Computed values

When the (010) surface of RbSbF3Br in P-1 (13.6 Å film) is calculated with DFT-r2SCAN, the γ_surf is 0.15 J m⁻².

When a neutral Ga-on-Sn antisite defect in Cu2 Ga1 La1 Sn1 in #129 (30-atom supercell, referenced to the pure elements) is calculated with r2SCAN+SOC (remark: doubtful: it includes the strain energy of another functional's geometry), the E_f is 0.08 eV.

We ran TM on Cr8 V1 in #139 and found that its average DOS within approximately ±0.2 eV of the Fermi level is 0.575 states/eV per atom.

When the (11-20) surface of CaCu3 in R-3m (8.2 Å film) is calculated with optB88-vdW, the γ_surf is 1.38 J m⁻².

We ran DFT-PBEsol on a (110)-oriented Cu1 Mg3 Sc4 surface in #123 (9.2 Å thick) and found that its theoretical energy band gap is 0.00 eV.

We ran EAM (force field) on Mo2 Ni1 Ti3 in #123 and found that its elastic stiffness coefficient c44 is 90.28 GPa and its polycrystalline Poisson's ratio ν (Hill average) is 0.303.

When a neutral missing Zn atom in Cd1 Mg2 Te4 Zn1 in #121 (32-site supercell) is calculated with PBEsol+D3(BJ), the theoretical HOMO-LUMO energy gap ΔEHL is 0.000 eV.

We ran SG4 on Be1 Cd1 Se1 Te3 Zn2 in #8 and found that its E_form is -0.35 eV per atom.